Formula  System  Method  Remark  E_a,fwd [eV]  Activation energy of the reverse reaction [eV]  Reaction energy (negative = exothermic) [eV]
O vacancy near the interface of a SiO2 layer on the polar faces of GaN  0.7 Å into the amorphous SiO2 from interface 1, the Ga face, (0001), of GaN against SiO2, total charge 0, reaction: the O vacancy + H2 → 2 H on its cations  DFT (r2SCAN)  one path at one site in one model; not checked against measurements  0.34  1.68  -1.34
an N dangling bond (backed by two Si) near the interface of Si3N4 on Si(001)  0.1 Å into the amorphous Si3N4 from interface 1, total charge 0, reaction: N• + H2 → N-H + H  r2SCAN+rVV10  one path at one site in one model; the released atom ends up bonded, not free; a carrier stays in the bands, so the reacting atoms have another charge; not checked against measurements  0.56  1.33  -0.77